Simulation summary

Compound, Space group, Case, Method, Remark, Surface energy σ [J m⁻²]
(010) HfZrO4 surface, Cmmm, 3.5 Å film, PBE, -, 1.84
(0001) Sc3Al surface, P63/mmc, 5.0 Å film, LDA, doubtful: it includes the strain energy of another functional's geometry, 1.45
(010) CsPbBr3 surface, Pnma, 6.7 Å film, MACE-MPA-0 (machine-learned potential), -, 0.16
(110) chalcopyrite-type ZnSnSb2 surface, -, 8.9 Å film, PET-OMAD-S (machine-learned potential), -, 0.50
(100) WAs2 surface, C2/m, 16.0 Å film, revPBE, doubtful: it includes the strain energy of another functional's geometry, 0.98
(110) HfCu surface, Pm-3m, 11.3 Å film, PW91, -, 1.67
(001) γ-TiCu surface, -, 17.5 Å film, rev-vdW-DF2, doubtful: it includes the strain energy of another functional's geometry, 2.80
(11-20) Ca2Cl3Br surface, P-6m2, 4.7 Å film, PET-OMAD-S (machine-learned potential), -, 0.11